Calculated properties

Mg$_3$SSe$_2$ [Immm] by hybrid DFT (HSE06) => theoretical smallest direct gap 2.901 eV, median photon energy of the optical transitions 7.104 eV
Pb$_4$GeS$_5$ [I4], (001)-plane biaxial strain: -2.4%, cell clamped out of plane by DFT (PBEsol) => theoretical smallest direct gap 0.419 eV
C4H9NO2Se [P-1], at 6 GPa by HSE06+D3(BJ) => theoretical smallest direct gap 4.777 eV
anosovite-type Ta$_3$N$_5$, +1.5% [001] uniaxial strain by hybrid DFT (HSE06) => theoretical smallest direct gap 2.448 eV
YAlO3 [Pnma], +3% biaxial strain in the (100) plane, other dimensions held by hybrid DFT (HSE06) => theoretical smallest direct gap 7.106 eV
C$_2$H$_7$N$_3$O$_2$ [P-1], ε$_{biax}$ = +1.2% in the (010) plane by DFT (r2SCAN) => theoretical smallest direct gap 4.194 eV
SiSe2 [P-3m1], on the lattice of SiS2 by N12-SX => theoretical smallest direct gap 2.093 eV
SiCl$_3$ [R-3], at 1 gigapascals by HSEsol => theoretical smallest direct gap 6.391 eV, median photon energy of the optical transitions 10.99 eV